compound	system	functional	remark	initial-state Ga 1s binding-energy shift (relative to its element's mean in the defect-free film) [eV]	initial-state Ga 1s binding-energy shift (relative to the same atom without the defect) [eV]
InGaZnO$_4$ in the amorphous phase	Ga atom (bonded to 4 O; to 5 O without the defect; 2.49 Å from the defect) at an O vacancy holding two H (charge 0; as two H on metals; the missing O was bonded to 2 Ga and 1 Zn; nearest metals Ga at 1.9 Å, Zn at 2.1 Å, Ga at 2.5 Å, Ga at 3.1 Å and Zn at 3.4 Å)	r²SCAN	not checked against measurements; a learned potential made the glass; with the core hole its sign may differ	0.53	0.38